First-principles data

According to r2SCAN, an O atom (bonded to 1 Ga and 2 Zn; to 1 In, 1 Ga and 2 Zn without the defect; 3.43 Å from the defect) at an O vacancy (charge +2; the missing O was bonded to 1 In, 1 Ga and 1 Zn; nearest metals Zn at 2.3 Å, Zn at 2.8 Å, Ga at 3.0 Å, Ga at 3.0 Å and In at 3.2 Å) in amorphous InGaZnO4 cooled from the melt at 3 K/ps (remark: not checked against measurements; a learned potential made the glass; without the cell's charged background, about 0.2 eV higher per unit of positive charge; with the core hole its sign may differ) has an O 1s binding energy shift in the initial-state approximation, relative to the O mean in the pristine film of -0.15 eV and an initial-state oxygen 1s core-electron binding energy minus that of the same atom without the defect of -0.48 eV.